First-principles data

DFT (r2SCAN) run on monoclinic CoSi2Zr2 (C2/m) finished: maximum magnetic moment on an individual atom = 0.92 μB, volume magnetization μ0M = 0.00 T, absolute spin polarisation at the Fermi level = 0.0 %, energy advantage of parallel spin alignment over the best alternative arrangement = -11 meV per magnetic atom
DFT (r2SCAN) run on orthorhombic CaFe2O4 (Pnma) finished: maximum magnetic moment on an individual atom = 3.84 μB, volume magnetization μ0M = 0.00 T, energy advantage of parallel spin alignment over the best alternative arrangement = -151 meV per magnetic atom [observed: ordered moment = 4 μB (for Fe, 4.2 K)]
DFT (r2SCAN) run on rhombohedral CO3V (R-3c) finished: maximum magnetic moment on an individual atom = 2.27 μB, volume magnetization μ0M = 0.72 T, energy advantage of parallel spin alignment over the best alternative arrangement = 2 meV per magnetic atom
r2SCAN+rVV10 run on NaMnAs (Pnma) finished: maximum magnetic moment on an individual atom = 4.05 μB, volume magnetization μ0M = 0.00 T, energy advantage of parallel spin alignment over the best alternative arrangement = -310 meV per magnetic atom [observed: NaMnAs (PbFCl type, P4/nmm): ordered moment = 4.01 μB (for Mn, extrapolated to 0 K)]